{"compound": "ordered Fe₃Ge₀.₅Si₀.₅", "space_group": "P4/mmm, No. 123", "method": "PBE", "density of states within about 0.2 eV of the Fermi energy [states/eV per atom]": 0.744, "degree of spin polarisation around E_F [%]": -58.66, "highest spin moment of any atom [μ_B]": 2.218}
{"compound": "Fe₂Mn", "space_group": "I4/mmm, No. 139", "method": "PBEsol", "remark": "doubtful", "density of states within about 0.2 eV of the Fermi energy [states/eV per atom]": 1.144, "mean magnitude of the group velocity on the Fermi surface [10⁵ m/s]": 3.231, "degree of spin polarisation around E_F [%]": -10.57, "highest spin moment of any atom [μ_B]": 1.496}
{"compound": "BaPd₂PAs", "space_group": "P4mm, No. 99", "method": "SCAN", "density of states within about 0.2 eV of the Fermi energy [states/eV per atom]": 0.310}
{"compound": "PtMoSi", "space_group": "P-62m, No. 189", "system": "at 3 GPa", "method": "BLYP", "density of states within about 0.2 eV of the Fermi energy [states/eV per atom]": 0.597}